DFT results

crystal; symmetry; case; functional; remark; result; measured
Ga4O4TeSe; Cmmm, #65; -; DFT-PBE; doubtful; electronic density of states near the Fermi level (within about 0.2 eV) 0.255 states/eV per atom; -
MoTiCN; P3m1, #156; +0.5% uniaxial strain along [1-100]; DFT-PBE; -; "electronic density of states near the Fermi level (within about 0.2 eV) 0.371 states/eV per atom; elastic strain energy 0.339 meV/atom; uniaxial stress (tension positive) 2.254 GPa"; -
ReWSe4; P-6m2, #187; -; r2SCAN+rVV10; -; "electronic density of states near the Fermi level (within about 0.2 eV) 0.367 states/eV per atom; near-EF spin polarization 74.11 %; maximum atom-resolved spin moment 0.884 μ_B"; -
zinc-blende manganese telluride; -; at 3 GPa; DFT-PBEsol; -; "electronic density of states near the Fermi level (within about 0.2 eV) 0.734 states/eV per atom; average band velocity magnitude at EF 2.999 10⁵ m/s; near-EF spin polarization -42.36 %; maximum atom-resolved spin moment 4.008 μ_B"; MnTe (NiAs type, P63/mmc) at ambient pressure: ordered moment = 5 μB (for Mn)
NiCaOS; Pmmm, #47; -; DFT-PBEsol; -; "electronic density of states near the Fermi level (within about 0.2 eV) 0.559 states/eV per atom; average band velocity magnitude at EF 3.613 10⁵ m/s; near-EF spin polarization -60.10 %; maximum atom-resolved spin moment 0.663 μ_B"; -
dititanium carbide; R-3m, #166; -; DFT-PBE; -; "electronic density of states near the Fermi level (within about 0.2 eV) 0.642 states/eV per atom; average band velocity magnitude at EF 2.854 10⁵ m/s"; -
Zr3Si2; P4/mbm, #127; -; DFT (LDA); -; electronic density of states near the Fermi level (within about 0.2 eV) 0.735 states/eV per atom; -
Sn2CuAg5; Pm, #6; +1% uniaxial strain along [001], other dimensions held; DFT-PBEsol; -; electronic density of states near the Fermi level (within about 0.2 eV) 0.264 states/eV per atom; -